Calculated properties

compound  symmetry  case  method  remark  result
cubic Rb2NaTlF6  Fm-3m  Pb incorporated on the Tl sublattice, 1 of 4 replaced  PBEsol  doubtful: the cell isn't fully relaxed  net spin magnetic moment per cell 1 μ_B; maximum atom-resolved spin moment 0.216 μ_B
monoclinic Li3H3N2  Pm  S incorporated on the N sublattice (4-fold site), 1 of 8 replaced  PBEsol  doubtful  net spin magnetic moment per cell 0.001 μ_B; maximum atom-resolved spin moment 0.000 μ_B
trigonal Mo3VSeTe7  P3m1  I incorporated on the Te sublattice (site 6 of 7), 1 of 21 replaced  r2SCAN+rVV10  doubtful: the moment doesn't fit the electron count, so bands are partly filled on this k-mesh  net spin magnetic moment per cell 3.75 μ_B; maximum atom-resolved spin moment 1.488 μ_B
MgSiO3 post-perovskite  Cmcm  In incorporated on the Si sublattice, 1 of 12 replaced  BEEF-vdW  doubtful: the moment doesn't fit the electron count, so bands are partly filled on this k-mesh  net spin magnetic moment per cell 0.687 μ_B; maximum atom-resolved spin moment 0.036 μ_B
monoclinic HfCl2Br2  P2/c  Se incorporated on the Br sublattice, 1 of 12 replaced  r2SCAN  -  net spin magnetic moment per cell 1 μ_B; maximum atom-resolved spin moment 0.573 μ_B
trigonal RaCoO6At  P312  neutral At self-interstitial, 27 atoms per supercell  r2SCAN  doubtful: the moment doesn't fit the electron count, so bands are partly filled on this k-mesh  net spin magnetic moment per cell 0.689 μ_B; maximum atom-resolved spin moment 0.154 μ_B
monoclinic HfO2  -  Rh incorporated on the Hf sublattice, 1 of 8 replaced  PBEsol  -  net spin magnetic moment per cell 1 μ_B; maximum atom-resolved spin moment 0.452 μ_B
SrLa2RuO6  R-3  neutral La vacancy, 30-atom cell  TPSS  -  net spin magnetic moment per cell 9 μ_B; maximum atom-resolved spin moment 1.981 μ_B
scheelite-type CaMoO4  I41/a  Al substituting for Mo, 25% Al  EV93  -  net spin magnetic moment per cell 3 μ_B; maximum atom-resolved spin moment 0.553 μ_B
cubic BaSi2  P4332  Ce incorporated on the Ba sublattice, 1 of 8 replaced  r2SCAN  doubtful: the moment doesn't fit the electron count, so bands are partly filled on this k-mesh  net spin magnetic moment per cell 1.333 μ_B; maximum atom-resolved spin moment 1.105 μ_B
orthorhombic GeAl2O4  Ama2  Si incorporated on the Al sublattice, 1 of 12 replaced  PBEsol  -  net spin magnetic moment per cell 1 μ_B; maximum atom-resolved spin moment 0.175 μ_B
trigonal MgCd2Te3  P3m1  Bi incorporated on the Te sublattice (site 3 of 6), 1 of 18 replaced  BEEF-vdW  doubtful: the moment doesn't fit the electron count, so bands are partly filled on this k-mesh  net spin magnetic moment per cell 0.556 μ_B; maximum atom-resolved spin moment 0.121 μ_B
rhombohedral LiGaMn2O6  R3  neutral vacancy on the O sublattice (site 1 of 2), 40 atoms per supercell  r2SCAN+rVV10  -  net spin magnetic moment per cell 26 μ_B; maximum atom-resolved spin moment 3.190 μ_B
β-SeO2  -  As incorporated on the Se sublattice (site 1 of 2), 1 of 8 replaced  r2SCAN  -  net spin magnetic moment per cell 1 μ_B; maximum atom-resolved spin moment 0.247 μ_B
zircon-type HfSiO4  -  Au incorporated on the Si sublattice, 1 of 6 replaced  SCAN  -  net spin magnetic moment per cell 1 μ_B; maximum atom-resolved spin moment 0.325 μ_B
rhombohedral LiAgPb2Cl6  R3  neutral vacancy on the Cl sublattice (site 1 of 2), 40 atoms per supercell  r2SCAN  -  net spin magnetic moment per cell 1 μ_B; maximum atom-resolved spin moment 0.190 μ_B
double perovskite MgLa2GeO6  -  Nb incorporated on the La sublattice, 1 of 8 replaced  WC  -  net spin magnetic moment per cell 2 μ_B; maximum atom-resolved spin moment 1.499 μ_B
rhombohedral Sr2CuO2At  R-3m  Ni incorporated on the Cu sublattice, 1 of 4 replaced  v2-sregTM  -  net spin magnetic moment per cell 1.006 μ_B; maximum atom-resolved spin moment 0.810 μ_B
double perovskite Sr2AlTaO6  Fm-3m  Cd incorporated on the Ta sublattice, 1 of 4 replaced  EV93  doubtful: the moment doesn't fit the electron count, so bands are partly filled on this k-mesh  net spin magnetic moment per cell 2.786 μ_B; maximum atom-resolved spin moment 0.255 μ_B
zincblende Si0.5Ge0.5  -  Na incorporated on the Si sublattice, 1 of 27 replaced  r2SCAN  doubtful  net spin magnetic moment per cell 1 μ_B
AgGaSe2  P-4m2  neutral Ag-on-Se antisite, 32-atom cell  LDA  doubtful  net spin magnetic moment per cell 0.001 μ_B; maximum atom-resolved spin moment 0.000 μ_B
cubic MnZnFe4O8  F-43m  Cd incorporated on the Fe sublattice, 1 of 8 replaced  HSE06  -  net spin magnetic moment per cell 44 μ_B; maximum atom-resolved spin moment 4.289 μ_B
wolframite-type ScTaO4  P2/c  V substituting for Sc, 1 in 4  PBEsol+SOC  -  net spin magnetic moment per cell 1.998 μ_B; maximum atom-resolved spin moment 1.769 μ_B; maximum on-site orbital magnetic moment (absolute value) 0.086 μ_B
rhombohedral Sb2Te3  R-3m  Cr incorporated on the Sb sublattice, 1 of 14 replaced  LDA+U  -  net spin magnetic moment per cell 3 μ_B; maximum atom-resolved spin moment 3.563 μ_B
monoclinic Y2O3  C2/m  Ge incorporated on the O sublattice (site 3 of 5), 1 of 27 replaced  MS0  -  net spin magnetic moment per cell 2 μ_B; maximum atom-resolved spin moment 0.673 μ_B
CdCN2  R-3m  Mn substituting for Cd, 1 in 13  GAM  -  net spin magnetic moment per cell 5 μ_B; maximum atom-resolved spin moment 4.522 μ_B
CuSiO3  Pmma  Mg substituting for Si, 25% Mg  LDA+U  not the ground state  net spin magnetic moment per cell 2.038 μ_B; maximum atom-resolved spin moment 0.469 μ_B
orthorhombic MgNi2O5  C2221  neutral Mg self-interstitial, 32 atoms per supercell  PBEsol  doubtful: the moment doesn't fit the electron count, so bands are partly filled on this k-mesh  net spin magnetic moment per cell 0.642 μ_B; maximum atom-resolved spin moment 0.781 μ_B
TiVCl6  C2/m  Cd substituting for V, 1 in 4  HLE17  doubtful  net spin magnetic moment per cell 9 μ_B; maximum atom-resolved spin moment 2.454 μ_B
InAlSb2  R3m  Ge substituting for Al (site 2 of 2), 1 in 8  HSE06  doubtful  net spin magnetic moment per cell 0.250 μ_B; maximum atom-resolved spin moment 0.033 μ_B
ZrV2Te6  -  Bi substituting for Te (next to 2 V and 1 Zr) in a sheet, 1 in 18  r2SCAN+D3(BJ)-ATM  doubtful  net spin magnetic moment per cell 10.18 μ_B
defect chalcopyrite HgAl2S4  -  neutral vacancy on the Al sublattice (site 1 of 2), 35 atoms per supercell  GAM  -  net spin magnetic moment per cell 3.003 μ_B; maximum atom-resolved spin moment 0.429 μ_B